formula; system; functional; remark; result
Si(100)-(2×1):H,NH2 (one of each per dimer, NH2 at the same end of every dimer in a row); band of the antisymmetric N-H stretch of NH2 bonded to Si (one mode per cell) at the reacting site after the step N-H* + SiMe3(NMe2) → N-SiMe3* + HNMe2, 1.2 nm² cell; r²SCAN+rVV10; the product may have lower forms; "mean length of the stretching bonds 1.015 Å; Cartesian force constant between the bond's two atoms (along the bond) 40.9 eV/Å²"
α-cristobalite SiO2(101) with 4.9 single silanols per nm²; band of the O-H stretch of weakly hydrogen-bonded OH bonded to Si (4 modes per cell) at the reacting site before the step O-H* + MoOCl4 → O-MoOCl3* + HCl, 1.6 nm² cell; PBEsol; -; mean length of the stretching bonds 0.985 Å